sulfur-doped SiGe (F-43m) with a dopant concentration of 7.3×10²⁰ atoms/cm³ (3.12% of the germanium replaced), ordered alloy, periodic array of neutral dopants, at the undoped r2SCAN lattice, a competing form, site symmetry 3m; r²SCAN (remark: not checked against measurements); energy above the most stable configuration (-43m site symmetry): -0.01 eV; average bond length around S: 2.481 Å; minimum nearest-neighbour distance of S: 2.347 Å; max. S NN distance: 2.883 Å; distance of S from the ideal lattice position: 0.27 Å; net magnetisation per impurity atom: 0.73 μB